- amorphous InGaZnO4, Ga atom (bonded to 5 O at 1.93 to 1.97 Å), defect-free, quenched sample 4: HSE06 on r²SCAN geometries (remark: such values missed their lab check; a learned potential made the glass) nuclear quadrupole coupling constant C_Q of ⁷¹Ga 17.1 MHz